Calculated properties

rhombohedral lanthanum aluminium oxide [R-3c], Ge_Al center by HSE06 hybrid DFT → closest germanium–oxygen distance, charge state +1 1.88 Å, Δr(Ge) from the lattice site, q = +1 0.00 Å, closest germanium–oxygen distance, charge state -1 2.10 Å, Δr(Ge) from the lattice site, q = -1 0.00 Å